First-principles data

HSE06-D3(BJ)//r²SCAN+rVV10 gives the reaction [C4H9O3P]H* + HfCp(NMe2)3 → [C4H9O3P]Hf(C5H5)(NMe2)2* + HNMe2 (HfCp(NMe2)3 = (cyclopentadienyl)tris(dimethylamido)hafnium) at a full inhibitor layer of butylphosphonic acid (bound by BuPO3H2 + OH* → PC4H10O3* + H2O; 3.4 per nm²) on amorphous SiO2 with 4.1×10¹⁴ OH/cm² (cell footprint 1.45 nm²) (remark: not checked against measurements; one patch of a glass that a learned potential made; the slab has a lower form; the top may be a constrained point on the way into the layer) a transition-state energy (relative to the separated reactants) of -0.36 eV. HSE06-D3(BJ)//r²SCAN+rVV10 predicts that the reaction [C4H9S]* + MoO2Cl2 → Cl* + [C4H9S]MoO2Cl at a full inhibitor layer of butanethiol (bound by BuSH + OH* → C4H9S* + H2O; 3.3 per nm²) on amorphous HfO2 with 6.7×10¹⁴ OH/cm² (cell footprint 1.19 nm²) (remark: not checked against measurements; from a constrained structure, not a true saddle; one patch of a glass that a learned potential made; the constraint may raise the top; the products lie above the transition state) has a transition-state energy (relative to the separated reactants) of -0.77 eV. r²SCAN+rVV10 predicts that the reaction MoCl5 → MoCl4* + Cl* at a full inhibitor layer of 3-hexyne (bound by hexyne → C6H9* + ½ H2; 3.3 per nm²), less one molecule per cell, on bare Mo(110) surface (cell footprint 1.54 nm²) (remark: not checked against measurements; an unconfirmed saddle) has a transition-state energy (relative to the separated reactants) of -4.64 eV and an activation barrier (from the adsorbed state) of 0.43 eV. PBE0-D3(BJ) on r²SCAN+rVV10 geometries gives the reaction Si-C + HF → Si-F + H-C of one molecule with one Si-C bond in organosilicate glass (SiCOH) with CH2 as a quarter of its bridges (modelled as Si32C16O48H32) (lowest found in a search over such bonds) (remark: barely checked against measurements; the glass is a bond-switching model; probably about 0.2 eV too low, to judge by coupled cluster on molecules) a transition-state energy (relative to the free gas and the empty glass) of 1.22 eV. r²SCAN+rVV10 predicts that the reaction [C4H10N]* + HfCl4 → Cl* + [C4H10N]HfCl3 at a full inhibitor layer of butylamine (bound by BuNH2 → C4H10N* + ½ H2; 6.1 per nm²), less one molecule per cell, on bare Cu(111) surface (cell footprint 1.48 nm²) (remark: not checked against measurements; the top may be a constrained point on the way into the layer) has a transition-state energy (relative to the separated reactants) of 0.08 eV. r²SCAN+rVV10 predicts that the reaction Hf(NMe2)4 → C8H23HfN4* + H* (by C-H scission; Hf(NMe2)4 = tetrakis(dimethylamido)hafnium) at a full inhibitor layer of acetylacetone (enol) (bound by Hacac → C5H7O2* + ½ H2; 2.4 per nm²) on bare Pt(111) (1.67 nm² cell) (remark: not checked against measurements) has a transition-state energy (relative to the separated reactants) of -0.33 eV, an activation barrier (from the adsorbed state) of 0.55 eV, a shift of the transition-state energy by the inhibitor (inhibited less uninhibited surface, each at its best site) of 3.20 eV and a reaction energy (from the separated reactants to the adsorbed products) of -0.96 eV. optB88-vdW//r²SCAN+rVV10 gives the reaction HfCp(NMe2)3 → Hf(C5H5)(NMe2)2* + NMe2* (HfCp(NMe2)3 = (cyclopentadienyl)tris(dimethylamido)hafnium) at a full inhibitor layer of bis(dimethylamino)dimethylsilane (bound by SiMe2(NMe2)2 → SiC4H12N* + C2H6N*; 1.3 per nm²) on bare W(110) (1.48 nm² cell) (remark: not checked against measurements; an unconfirmed saddle; the inhibitors move aside, over an unknown barrier) a transition-state energy (relative to the separated reactants) of 2.11 eV, an activation barrier (from the adsorbed state) of 3.01 eV and a shift of the transition-state energy by the inhibitor (inhibited less uninhibited surface, each at its best site) of 4.34 eV. optB88-vdW//r²SCAN+rVV10 predicts that the reaction Hf(NMe2)4 → Hf(NMe2)3* + NMe2* (Hf(NMe2)4 = tetrakis(dimethylamido)hafnium) at a full inhibitor layer of acetylacetone (enol) (bound by Hacac → C5H7O2* + ½ H2; 2.5 per nm²) on bare Ru(0001) surface (cell footprint 1.57 nm²) (remark: not checked against measurements; from a constrained structure, not a true saddle; the inhibitors move aside, over an unknown barrier) has a transition-state energy (relative to the separated reactants) of 0.48 eV, an activation barrier (from the adsorbed state) of 1.65 eV and a shift of the transition-state energy by the inhibitor (inhibited less uninhibited surface, each at its best site) of 3.04 eV. ωB97M-V//r²SCAN+rVV10 gives the reaction Mo(CO)6 → MoC6O6(NH2)* (in which the surface's Si-N bond parts, with what it took from the surface in brackets) at a full inhibitor layer of acetic acid (bound by AcOH + NH2* → C2H3O2* + NH3; 4.3 per nm²) on amorphous Si3N4 with 4.3 NH2 and 4.3 NH per nm² (1.16 nm² cell) (remark: not checked against measurements; its edge-sharing tetrahedra may be unusually reactive; one patch of a glass that a learned potential made; the slab has a lower form) a transition-state energy (relative to the separated reactants) of 1.15 eV, an activation barrier (from the adsorbed state) of 1.83 eV, a shift of the transition-state energy by the inhibitor (inhibited less uninhibited surface, each at its best site) of -0.01 eV and a reaction energy (from the separated reactants to the adsorbed products) of -0.46 eV. ωB97M-V//r²SCAN+rVV10 gives the reaction Mo(CO)6 → Mo(CO)5* + CO at a full inhibitor layer of pivalic acid (bound by tBuCOOH + OH* → C5H9O2* + H2O; 3.6 per nm²) on amorphous Al2O3 with 7.2×10¹⁴ OH/cm² (cell footprint 1.11 nm²) (remark: not checked against measurements; from a constrained structure, not a true saddle; one patch of a glass that a learned potential made; the slab has a lower form) a transition-state energy (relative to the separated reactants) of 5.36 eV and an activation barrier (from the adsorbed state) of 5.77 eV. optB88-vdW//r²SCAN+rVV10 predicts that the reaction HfCp(NMe2)3 → Hf(NMe2)3* + C5H5* (HfCp(NMe2)3 = (cyclopentadienyl)tris(dimethylamido)hafnium) on bare C54-phase TiSi2(001) (cell footprint 1.57 nm²) (remark: r2SCAN+rVV10 missed its lab check on barriers; a higher saddle may lie on the way; the slab has a lower form) has a transition-state energy (relative to the separated reactants) of -1.76 eV. optB88-vdW//r²SCAN+rVV10 predicts that the reaction [C2H3O2]* + TiCl4 → Cl* + [C2H3O2]TiCl3* at a full inhibitor layer of acetic acid (bound by AcOH + OH* → C2H3O2* + H2O; 4.1 per nm²), less one molecule per cell, on amorphous TiO2 with 4.1×10¹⁴ OH/cm² (cell footprint 1.46 nm²) (remark: not checked against measurements; one patch of a glass that a learned potential made) has a transition-state energy (relative to the separated reactants) of 0.22 eV, an activation barrier (from the adsorbed state) of 1.05 eV and a reaction energy (from the separated reactants to the adsorbed products) of -0.84 eV. rev-vdW-DF2//r²SCAN+rVV10 predicts that the reaction [C2H5O]* + Ru(EtCp)2 → EtCp* + [C2H5O]Ru(EtCp) (Ru(EtCp)2 = bis(ethylcyclopentadienyl)ruthenium) at a full inhibitor layer of ethanol (bound by EtOH + OH* → C2H5O* + H2O; 4.7 per nm²) on amorphous Ta2O5 with 4.7 OH per nm² (1.27 nm² cell) (remark: not checked against measurements; from a constrained structure, not a true saddle; one patch of a glass that a learned potential made; the products lie above the transition state; the slab has a lower form) has a transition-state energy (relative to the separated reactants) of 2.36 eV. PBE0-D3(BJ) on r²SCAN+rVV10 geometries gives the reaction In-O + H2O → In-OH + H-O of one molecule with one In-O bond in In2O3 with an amorphous structure (single representative site, r(In–O) = 2.23 Å, 6 O on the attacked In, 4 In on the leaving O, angles to the bond 101°/103°/114°) (remark: barely checked against measurements; a learned potential made the glass; other bonds change too; probably about 0.2 eV too low, to judge by coupled cluster on molecules; the search is unsure in glasses with a metal; includes a lasting rearrangement of the glass) a transition-state energy (relative to the free gas and the empty glass) of 0.99 eV.